Computed values

| Formula | Symmetry | Method | Remark | Energy of mixing from BaSrAl4O8 and BaSrGa4O8 in the P-31m structure [meV/atom] |
|---|---|---|---|---|
| BaSrAlGa3O8 | P3 | r²SCAN+D4 | doubtful: the cell and its end members may not have kept one structure | 1.089 |